First-principles data

formula  symmetry  theory  interband ε2 (3 eV)  interband ε2 (5 eV)
ZnCuMg14  P-6m2  r²SCAN  3.1  0.69